DFT results

When a surface Co atom (bonded to 9 Co, and to Ti of the adsorbate; 0.2 Å below the adsorbate-free surface's top heavy atom) beside intact adsorbed TiCl4 on pristine Co(0001) (coverage = 1.19/nm2) is calculated with RPBE ΔSCF on r2SCAN+rVV10 geometries (remark: its lab check passed, but had no case like this; about the mean of a spin-split line), the Co 2p3/2 binding energy shift relative to the substrate peak is 0.17 eV.